Simulation summary

the LaScxIn1−xO3 (x = 0.5)/BaSnO3 interface on BaSnO3(001) was studied in a dielectric-dependent hybrid + SOC (remark: this method failed a lab check: barrier for electrons), where its conduction band offset (BaSnO3 relative to LaSc0.5In0.5O3) equals -3.754 eV.
Within HSE06 + SOC, the AlSb/ZnTe interface on Hg0.25Cd0.75Se(110) is found to have a valence band offset (AlSb relative to ZnTe) of 0.427 eV, a computed band gap Eg of AlSb of 1.473 eV and a computed band gap Eg of ZnTe of 1.917 eV.
Within r2SCAN+rVV10, WC-type MoP(10-10)/rhombohedral BaTiO3(11-20) (remark: this method failed a lab check: work of separation) is found to have a work of separation W_sep of 0.92 J m⁻².
rhombohedral KTbS2(10-14)/cubic NaBr(100) was studied in r2SCAN+rVV10, where its work of separation W_sep equals 0.65 J m⁻², its shortest distance across the interface equals 2.79 Å and its interfacial dipole shift equals 0.01 eV.
a cubic PtP2(100)/hexagonal CuAlO2(10-10) junction was studied in r2SCAN+rVV10 with HSE06 band edges, where its valence band offset (PtP2 relative to CuAlO2) equals 1.62 eV and its conduction band offset (PtP2 relative to CuAlO2) equals -0.12 eV.
ScSi/AlGaAs2(110) was studied in r2SCAN with HSE06 band edges (remark: this method failed a lab check: a barrier's change between two contacts on one III–V crystal; this method failed a lab check: a barrier's change between two nitrides or other such compounds on Si or Ge), where its barrier height ΦBn equals 0.59 eV and its barrier height ΦBp equals 1.15 eV.
a tetragonal Si3Ge(112) [diamond structure (110)]/rhombohedral MoS2(0001) junction was studied in r2SCAN+rVV10 with HSE06 band edges, where its valence band offset (Si3Ge relative to MoS2) equals 0.22 eV and its conduction band offset (Si3Ge relative to MoS2) equals -0.37 eV.
the 2D heterostructure PtTeSe/ZrSe2 was studied in HSE06 with r2SCAN's spin-orbit shift, where its computed band gap Eg of ZrSe2 equals 1.075 eV and its computed band gap Eg of PtTeSe equals 1.131 eV.